Computed values

formula	space group	system	functional	remark	top zone-centre optical mode [cm^-1]
cadmium mercury magnesium telluride Cd2HgMgTe4	Cm	-	PET-OMat-S (machine-learned potential)	without LO-TO splitting	238
Li2HfF6	P-31m	at 6 GPa	DFT-r2SCAN	without LO-TO splitting	621
Pt3Ni4Cu intermetallic	I4/mmm	-	PET-OMat-S (machine-learned potential)	without LO-TO splitting	241
potassium strontium cadmium antimonide K2SrCdSb2	P-4m2	-	PET-OMAD-S (machine-learned potential)	without LO-TO splitting	165
HfV2WO10	P4	-	PET-MAD-S 1.6 (machine-learned potential)	without LO-TO splitting	975
NaHTe	P2_1/m	-	BEEF-vdW	without LO-TO splitting	1987
La5Se4S	I4/mmm	-	PET-OMAD-S (machine-learned potential)	without LO-TO splitting	245
platinum copper silver antimonide Pt4Cu3AgSb8	P-3m1	-	MACE-MPA-0 (machine-learned potential)	without LO-TO splitting	196
BeHgZn2S3Se	Cm	-	PET-OMat-S (machine-learned potential)	without LO-TO splitting	489
Co3Mn2Al2Ni intermetallic	P-4m2	-	PET-OMat-S (machine-learned potential)	without LO-TO splitting	362
Pb3H4Br2	P-3m1	-	DFT-PBEsol	without LO-TO splitting	781
Hf5TeS3	Cm	-	PET-MAD-S 1.6 (machine-learned potential)	without LO-TO splitting	299
magnesium zinc indium oxide MgZnIn4O8	Amm2	-	MACE-MPA-0+D3(BJ) (machine-learned potential)	without LO-TO splitting	596
Ti2TaAl3 intermetallic	Cmmm	-	PET-OMat-S (machine-learned potential)	without LO-TO splitting	303
NbPd intermetallic	P2/m	-	DFT-PBEsol	without LO-TO splitting	229
barium tantalum rhodium oxide BaTaRhO6	P312	-	DFT-PBEsol	without LO-TO splitting	711
SbB3N4	Cm	-	PET-OMat-S (machine-learned potential)	without LO-TO splitting	1348
Fe2WCSn	P4/mmm	-	DFT-PBEsol	without LO-TO splitting	689
CoNiMn2 intermetallic	P-6m2	-	DFT-PBEsol	without LO-TO splitting	321
Zr2MnNi2	Immm	-	MACE-MPA-0 (machine-learned potential)	without LO-TO splitting	270
Pb4Ga4GeS12	P-42_1c	+3.6% (001) biaxial strain, out-of-plane dimension fixed	DFT-HSE06	without LO-TO splitting	388
HfZrOsCo intermetallic	F-43m	-	DFT-PBEsol	without LO-TO splitting	207
Sr3Ga2Cu2O5Se2	I4/mmm	-	SevenNet-l3i5 (machine-learned potential)	without LO-TO splitting	709
Hf6SiAs2	P3	-	MACE-MPA-0 (machine-learned potential)	without LO-TO splitting	378
AuCu3-type UAl3	-	+0.75% uniaxial deformation along [001]	DFT-PBEsol	not the ground state; without LO-TO splitting	287
SnAg2SbBi2	Cm	-	DFT-PBEsol	without LO-TO splitting	123
SrFeHgGa2 intermetallic	P4/mmm	-	SevenNet-0 (machine-learned potential)	not the ground state; without LO-TO splitting	302
B2PN	I-42d	-	PET-MAD-S 1.6 (machine-learned potential)	without LO-TO splitting	935
lanthanum zinc antimonide LaZnSb	P6_3/mmc	-	PET-MAD-S 1.6 (machine-learned potential)	doubtful: it relaxed to a cell whose proportions differ from the given one's by over 8%; without LO-TO splitting	162
yttrium osmium platinum silicide Y2OsPt3Si4	P-4m2	-	DFT-PBEsol	without LO-TO splitting	453
Cr4Sn intermetallic	I4/m	-	DFT-HSE06	without LO-TO splitting	362
SnB2O3F2	P31m	-	DFT (LDA)	without LO-TO splitting	1021